Simulation summary

1. Al<sub>8</sub>SbAs<sub>7</sub> (F-43m, No. 216), carbon dopant on an arsenic site, ordered alloy, 24g site, 4 Al neighbours at a mean 2.47 Å: r2SCAN with HSE06 band edges + a hydrogenic model with r2SCAN's band mass (remark: this method missed its lab check) (0/−1) acceptor level above the valence band 0.08 eV, (0/−1) acceptor level below the conduction band 1.57 eV
2. Ge4Se3S (P-1), Re on Ge's site, an ordered alloy, on the 2i site with 1 S + 2 Se neighbours at a mean 2.53 Å: hybrid DFT (HSE06) (remark: spin-orbit coupling matters here, and is left out; less sure for a partly filled d or f shell) (+1/0) donor level above the valence band 0.26 eV, (+1/0) donor level below the conduction band 1.20 eV, (0/−1) acceptor level above the valence band 0.65 eV, (0/−1) acceptor level below the conduction band 0.82 eV
3. HfZrO<sub>4</sub> (Cmmm, No. 65), gadolinium dopant on a hafnium site: DD-RSH-CAM (remark: a lower state may be missing; the carriers may be the host's own; a charge may not be stable; this method missed its lab check; 4f levels left out) (+1/0) donor level above the valence band 1.08 eV
4. alpha-quartz SiO2 (P3221), C on O's site next to a vacancy of O, net spin 0 μB at charge +2 and 1 μB at charge +1: DFT (r2SCAN) (remark: an unsure charge correction; this method missed its lab check) (+2/+1) double donor level above the valence band 0.26 eV, (+2/+1) double donor level below the conduction band 6.35 eV
5. wurtzite GaN, zinc–vacancy complex (Zn<sub>Ga</sub>–v<sub>Ga</sub>), M<sub>tot</sub> = 2 μ_B at q = -2, M<sub>tot</sub> = 1 μ_B at q = -3, metastable state at q = -3: HISS (remark: the pair isn't bound at some charges; this method missed its lab check) (−2/−3) triple acceptor level above the valence band 2.67 eV, (−2/−3) triple acceptor level below the conduction band 1.39 eV
6. 4H-SiC (P63mc), Ga on Si's site next to Mg on Si's site, in its lowest form at each charge: DFT (r2SCAN) (remark: the spin is unsure; not checked against measurements) (0/−1) acceptor level above the valence band 0.38 eV, pressure derivative of the (0/-1) level position above the valence-band maximum 1 meV/GPa, pressure dependence of the (0/-1) level depth below E<sub>C</sub>, d(E<sub>C</sub> − E<sub>T</sub>)/dP 2 meV/GPa
7. rhombohedral LaAlO3 (R-3c), Ti on Al's site: r2SCAN with HSE06 band edges (remark: less sure for a partly filled d or f shell; r2SCAN misplaces the host's 4f levels; the host's gap may be too narrow; this method missed its lab check) (+1/0) donor level above the valence band 4.32 eV, (+1/0) donor level below the conduction band 1.00 eV
8. GaAlSb<sub>2</sub> (P-4m2, No. 115), silver dopant on an aluminum site, chemically ordered alloy: r2SCAN+rVV10 with HSE06 band edges (remark: spin-orbit coupling matters here, and is left out; less sure for a partly filled d or f shell; a charge may not be stable) (−1/−2) double acceptor level above the valence band 0.46 eV, (−1/−2) double acceptor level below the conduction band 0.63 eV
9. monoclinic HfO2 (P21/c), Nb on Hf's site next to Y on Hf's site, in its lowest form at each charge: hybrid DFT (HSE06) (remark: not checked against measurements) (+1/0) donor level above the valence band 0.30 eV, pressure derivative of the (+1/0) level position above the valence-band maximum -2 meV/GPa, pressure dependence of the (+1/0) level depth below E<sub>C</sub>, d(E<sub>C</sub> − E<sub>T</sub>)/dP 2 meV/GPa
10. wurtzite AlN, silicon–zirconium complex (Si<sub>Al</sub>–Zr<sub>Al</sub>), most stable configuration of each charge state: hybrid DFT (HSE06) (remark: the pair may not be bound; not checked against measurements) (+2/+1) double donor level above the valence band 3.90 eV, pressure derivative of the (+2/+1) level position above the valence-band maximum 4 meV/GPa, pressure dependence of the (+2/+1) level depth below E<sub>C</sub>, d(E<sub>C</sub> − E<sub>T</sub>)/dP 40 meV/GPa
11. HfSiO4 (I41/amd), Pb on Si's site: r2SCAN with HSE06 band edges (remark: spin-orbit coupling matters here, and is left out; a charge may not be stable; the host's gap may be too narrow) (0/−1) acceptor level above the valence band 4.20 eV, (0/−1) acceptor level below the conduction band 3.05 eV, (−1/−2) double acceptor level above the valence band 4.27 eV, (−1/−2) double acceptor level below the conduction band 2.97 eV
12. MgZnO<sub>2</sub> (Pmc2<sub>1</sub>, No. 26), gold dopant on a magnesium site, chemically ordered alloy: DD-RSH-CAM (remark: not converged with the cell's size; spin-orbit coupling matters here, and is left out; less sure for a partly filled d or f shell; the host's gap may be too wide; this method missed its lab check) (+3/+2) triple donor level above the valence band 0.84 eV, (+3/+2) triple donor level below the conduction band 4.89 eV, (+2/+1) double donor level above the valence band 2.17 eV, (+2/+1) double donor level below the conduction band 3.56 eV